PET-OMAD-S (machine-learned potential) gives TiNbCu$_{2}$Al$_{4}$ (P$\bar{4}$m2, No. 115) a bulk elastic modulus of 128 GPa.
MACE-MPA-0+D3(BJ) (machine-learned potential) gives In$_{3}$GaTe$_{2}$SeS (P3m1, No. 156) (1 + 1 superlattice) a bulk elastic modulus of 25 GPa.
PET-OMAD-S (machine-learned potential) predicts that MgCdZn$_{2}$Te$_{4}$ (P3m1, No. 156) (1 + 1 superlattice) has a bulk elastic modulus of 42 GPa.
PET-OMat-S (machine-learned potential) gives PdPtGeSi (Pm) (1 + 1 superlattice) a bulk elastic modulus of 143 GPa.